Simulation summary

trigonal Gd3 Se1 Te2 [P-3m1] / PBEsol (remark: not the ground state) / total magnetic moment per atom: 3.40 μB per atom
monoclinic Al8 Ca1 Cd1 O14 [C2] / r2SCAN / static dielectric constant κ: 8.9
tetragonal As4 Ge1 Mg2 Sn1 [I-4] / PBEsol / volume per atom: 26.0 Å³/atom
Co2AlSi [P4/mmm] / HSE12s / calculated bandgap: 0.00 eV
cubic Ge3 Pt4 Si5 [P-43m] / rMS-RPBEl / density of electronic states g(E) within roughly 0.4 eV on either side of the Fermi level: 0.330 states/eV per atom / formation energy referenced to the Fm-3m phases of PtSi2 and PtGe2: 24.35 meV per atom
cubic Ge1 Ta1 [Fm-3m] / HSE06 (remark: without LO-TO splitting) / maximum zone-center phonon frequency (no LO-TO splitting): 246 cm^-1
cubic Li2 Rh1 Sb1 [F-43m] / r2SCAN (remark: doubtful: two programs disagree under PBEsol) / bulk resistivity at room temperature: 15.7 μΩ cm
hexagonal Pd1 Sb1 Sr1 [P-6m2] / r2SCAN / bulk resistivity × MFP, basal plane: 13.78 10⁻¹⁶ Ω m² / c-axis resistivity–mean free path product: 24.48 10⁻¹⁶ Ω m²
monoclinic As1 Ga1 In3 P3 [Cm], constrained to the In3GaP3Sb lattice / PBEsol (remark: without LO-TO splitting) / maximum zone-center phonon frequency (no LO-TO splitting): 319 cm^-1
tetragonal YC2 [I4/mmm], +2% biaxial strain in the (001) plane / r2SCAN / cell parameter a: 3.750 angstrom / unit-cell edge length c: 6.171 angstrom / ρ: 4.322 g/cm3 / average nearest-neighbor distance: 1.674 angstrom / shortest C–neighbor distance in the first coordination shell: 1.292 angstrom / largest C–ligand distance in the first coordination shell: 1.292 angstrom; vs measured: unstrained YC2 (I4/mmm): density = 4.58 g/cm³ (X-ray density); unstrained YC2 (tetragonal, I4/mmm): a = 3.663, c = 6.171 Å
BaSrTe2 [P4/mmm], at 1 GPa / HSE06 / calculated smallest valence-to-conduction band gap at the same k-point: 2.333 eV
Bi2ScAlO6 [R3] / PBEsol / G_VRH: 62.64 GPa / aggregate Young's modulus Y (VRH): 160.9 GPa / highest Γ-point phonon frequency of the simulation cell: 692.8 cm^-1 / formation energy referenced to the R3c phases of BiAlO3 and BiScO3: 7.948 meV per atom / Poisson's ratio νH in the Hill approximation: 0.284 / isotropic aggregate VP: 5.114 km s⁻¹
stannite Cu2ZnSiTe4 [I-42m], -1.5% uniaxial strain along [110] / PBEsol (remark: without LO-TO splitting) / maximum zone-center phonon frequency (no LO-TO splitting): 348 cm^-1
cubic Sc1 Ta2 [Fd-3m] / r2SCAN / ρ: 10.96 g/cm3 / average nearest-neighbor distance: 2.954 angstrom / cell parameter a: 7.900 angstrom / avg. NN distance at the Sc site (16 neighbors): 3.311 angstrom
trigonal Cd3 Hg1 S2 Te2 [P3m1] / HSE06 / ΔEf: -0.55 eV per atom
orthorhombic H2 I1 Rb1 S1 [Pmma] / PET-OMat-S (machine-learned potential) / ΔEf: -0.75 eV per atom